amorphous SiO2 with 4.1 OH groups/nm², intact adsorbed TaF5, 0.69 nm⁻² coverage by r2SCAN on r2SCAN+rVV10 geometries (remark: one small patch, and a learned potential made the glass; the surface is metastable, as it has a lower form) => E_vac(with adsorbate) − E_vac(without adsorbate) 0.41 eV
an O vacancy in amorphous In-Ga-Zn oxide (In:Ga:Zn = 3:1:1), 168-atom sample no. 3 by r2SCAN (remark: a learned potential made the glass; not checked against measurements; the RPA puts such levels lower in energy; the neutral vacancy may ionise in a larger cell) => trap depth below E_C of the (+2/0) level, with the energetically preferred site taken for each charge -0.35 eV